Simulation summary

Na2MoO2Te2 [C2/c] by r2SCAN meta-GGA -> static dielectric constant κ 7.2
InAl3P4 [Pmm2] by r²SCAN+D3(BJ)-ATM -> static dielectric constant κ 10.1